When a surface Ta atom (bonded to 10 Ta, and to 2 C and 2 O of the adsorbate; level with the adsorbate-free surface's top heavy atom) beside the adsorbed product of the step Mo(CO)6 → Mo(CO)5* + CO* on clean (110) surface of tantalum (coverage 0.81 per nm²) is calculated with r²SCAN ΔSCF on r²SCAN+rVV10 geometries (remark: its lab check passed, but had no case like this; the product may have lower forms), the Ta 4f7/2 core-level binding energy relative to EF (calibrated against one experimental peak) is 22.39 eV, the Ta 4f7/2 core-level shift with respect to the substrate line is 0.82 eV, the Ta 4f7/2 core-level shift excluding final-state screening, relative to the same line of the substrate is 0.76 eV and the final-state term of ΔEB(Ta 4f7/2) relative to the substrate peak is 0.06 eV.